crystal; space group; system; method; remark; formation enthalpy [eV atom⁻¹]; experimental value
orthorhombic W2TaTi; Imm2, no. 44; -; r2SCAN+rVV10; doubtful: it includes the strain energy of another functional's geometry; -0.1; -
Pd4Te; P-421c; -; TM; -; -0.2; -
monoclinic ordered AlAs0.4Sb0.6; Cm, no. 8; -; MS2; doubtful: it includes the strain energy of another functional's geometry; -0.3; -
monoclinic Zr2Hf2Se4Te3S; Cm, no. 8; -; PET-MAD-S 1.6 (machine-learned potential); doubtful: it includes the strain energy of another functional's geometry; -1.4; -
monoclinic Sn3HfS4Se4; Cm, no. 8; 2D sheet, 1 layer; rVV10; -; -0.5; -
triclinic Bi3Sb3Se4S2Te3; P1, no. 1; -; r2SCAN; doubtful: it includes the strain energy of another functional's geometry; -0.3; -
orthorhombic In3AlMo2Sc; Fmm2, no. 42; -; HSE06; -; -0.1; -
monoclinic ZnMgSi2Sb2As2; C2, no. 5; -; r2SCAN+SOC; -; -0.2; -
NiSe4S2F2; Cm; -; LDA; -; -0.5; -
tetragonal Cu2Ag2Co; I4/mmm, no. 139; -; MACE-MPA-0 (machine-learned potential); -; 0.2; -
orthorhombic NiZrSi2; Cmcm, no. 63; -; r2SCAN; -; -0.8; -
tetragonal Cr4Mo3; I4/mmm, no. 139; -; r2SCAN; -; 0.2; -
Pd2Cd3In3; Amm2; -; AM05; doubtful: it includes the strain energy of another functional's geometry; -0.3; -
KLaS2; R-3m; -; HSE06; -; -2.1; -
ScHfRhCo; F-43m; -; r2SCAN; -; -0.7; -
hexagonal Mo2NbTiN4; P-6m2, no. 187; -; HSE06; doubtful: it includes the strain energy of another functional's geometry; -0.9; -
monoclinic cadmium metastannate; P2_1/m, no. 11; -; MACE-MPA-0 (machine-learned potential); -; -1.5; -
cubic TiSc3N4; Pm-3m, no. 221; -; LDA; doubtful: it includes the strain energy of another functional's geometry; -2.3; -
CsKCdPbO4; P2/m; -; r2SCAN; -; -1.3; -
rhombohedral Pd2Te3; R-3m, no. 166; -; PET-OMat-S (machine-learned potential); -; -0.3; -
tetragonal GaPtZr4; P4/mcc, no. 124; -; PBEsol; -; -0.6; -
ZrAlNb2C3; Cm; -; rVV10; doubtful: it includes the strain energy of another functional's geometry; -0.3; -
hexagonal MoSeTe; P6_3mc, no. 186; -; rev-vdW-DF2; -; -0.4; -
cubic barium hexaboride; Pm-3m, no. 221; -; PET-OMat-S (machine-learned potential); -; -0.4; formation enthalpy = -79.6 kcal/mol, or -0.493 eV/atom (298 K)